BuOH adsorbed on amorphous SiO2 with 4.1 F per nm², coverage 0.69 per nm², intact; r²SCAN+rVV10 (remark: not checked against measurements; one small patch, and a learned potential made the glass; the surface is metastable, as it has a lower form); adsorption energy (negative if bound): -0.66 eV